First-principles data

gaseous Mo(MeCp)(CO)2 (name: dicarbonyl(methylcyclopentadienyl)molybdenum) was studied in ωB97M-V without VV10//ωB97X-D3(BJ) (remark: not checked against measurements), where its static electronic polarizability (αxx + αyy + αzz)/3 equals 20.4 Å³.
ilmenite-type PrAlO3 (stress-free, space group R-3) was studied in r²SCAN+rVV10 (remark: not checked against measurements; the ilmenite-type cell's phonons weren't tested), where its average bond length dav of Pr equals 2.372 Å, its effective co-ordination number of praseodymium equals 5.3, its average bond length dav of Al equals 1.946 Å and its effective co-ordination number of aluminum equals 6.